| compound | space group | case | theory | remark | result |
|---|---|---|---|---|---|
| CsCl-type CoGa | - | - | PBEsol | - | average DOS within approximately ±0.2 eV of the Fermi level 0.697 states/eV per atom; average band velocity magnitude at E_F 2.532 10⁵ m/s; G_H 75.30 GPa; Hill-averaged Young's modulus 201.0 GPa; C11 249.9 GPa; C12 178.3 GPa |
| ZrTaVSi6 | P2 | +1.5% [010] uniaxial strain, lateral dimensions fixed | PBE | - | average DOS within approximately ±0.2 eV of the Fermi level 0.292 states/eV per atom; E_strain 4.026 meV per atom; σ_uniaxial (tensile > 0) 5.877 GPa |
| Rb4CuAsBr3 | P-6m2 | - | RPBE | - | average DOS within approximately ±0.2 eV of the Fermi level 0.287 states/eV per atom |
| AgCuIn | R3m | - | PBEsol | doubtful | average DOS within approximately ±0.2 eV of the Fermi level 0.315 states/eV per atom |
| Heusler MnRu2Si | - | -1.5% isotropic strain within the (001) plane | PBEsol | - | average DOS within approximately ±0.2 eV of the Fermi level 0.559 states/eV per atom; average band velocity magnitude at E_F 3.038 10⁵ m/s; spin polarisation near the Fermi level 93.12 %; maximum site-projected spin moment 2.817 μ_B; E_strain 7.644 meV per atom; mean in-plane stress σ_∥ (positive = tensile) -6.484 GPa |
| TiN | - | +1.6% [001] uniaxial strain, lateral dimensions fixed | PBE | - | average DOS within approximately ±0.2 eV of the Fermi level 0.434 states/eV per atom; average band velocity magnitude at E_F 6.890 10⁵ m/s; E_strain 4.301 meV per atom; σ_uniaxial (tensile > 0) 8.622 GPa |
| Fe4Pd2PtNi | C2/m | with the lattice vectors of Fe4Co2PtNi | PBE | - | average DOS within approximately ±0.2 eV of the Fermi level 0.574 states/eV per atom; spin polarisation near the Fermi level -46.96 %; maximum site-projected spin moment 2.738 μ_B |
| TaSTe | R3m | - | r2SCAN+rVV10 | - | average DOS within approximately ±0.2 eV of the Fermi level 0.848 states/eV per atom; average band velocity magnitude at E_F 2.462 10⁵ m/s |
| ordered PdNiGe0.5Si0.5 | P-6m2 | - | LDA | - | average DOS within approximately ±0.2 eV of the Fermi level 0.563 states/eV per atom |
| AlB2-type YB2 | P6/mmm | - | PBE | - | average DOS within approximately ±0.2 eV of the Fermi level 0.325 states/eV per atom; average band velocity magnitude at E_F 6.030 10⁵ m/s |
| SrGa2 | P6/mmm | - | AM05 | - | average DOS within approximately ±0.2 eV of the Fermi level 0.443 states/eV per atom; average band velocity magnitude at E_F 5.394 10⁵ m/s |
| ReSSe | P6_3mc | - | PBE+D3(BJ) | - | average DOS within approximately ±0.2 eV of the Fermi level 0.719 states/eV per atom |